[DFT-r2SCAN] K2I3Cl (P-1, no. 2) (remark: doubtful: the cell and its end members may not have kept one structure): mixing enthalpy with respect to C2/m KCl2 and C2/m KI2 = 17.34 meV atom⁻¹